DFT results

Calculations on a Zn atom (with a share of the trapped electrons; neighbours O at 1.97, 2.04 and 2.16 Å; nearest metal Ga at 2.49 Å; 1.88 Å from the defect) at an O vacancy (charge 0; the missing O was bonded to 1 In, 1 Ga and 2 Zn; nearest metals Ga at 1.6 Å, Zn at 1.9 Å, Zn at 2.5 Å, In at 2.5 Å and Ga at 3.5 Å) in InGaZnO4 quenched into the amorphous state at 3 K ps⁻¹ with LAK on r2SCAN geometries (remark: such values missed their lab check; a learned potential made the glass) yield a C_Q(⁶⁷Zn) of -15.8 MHz and an asymmetry parameter of the nuclear quadrupole interaction of 0.87.